Simulation summary

Calculations on the (0001) surface plane of Sn2Cr (P6_422) (9.9 Å film) with DFT-LDA yield a work function Φ of 4.4 eV.

Calculations on PbTiSr2O6 (P4mm) with DFT (PBE) yield a ρ_calc of 6.023 g/cm³, a mean nearest-neighbour distance of 2.086 angstrom, an a of 5.722 angstrom and an average nearest-neighbor distance around Sr (CN = 12) of 2.985 angstrom.

With HSE06@PBE, we obtain for a 2D sheet of ordered In0.5AlGa0.5Se3 (Cm) (1 layer) (remark: doubtful) an ionisation energy of 6.2 eV.

Experimentally, B6P (R-3m) has a formation enthalpy of -129.7 kJ/mol, or -0.19204 eV/atom (298 K, from white phosphorus; uncertainty up to 25 kcal/mol; assumed Debye temperature used, vapour equilibrium). With r2SCAN+D4, we obtain for B6P (R-3m) an E_form of -0.3 eV per atom.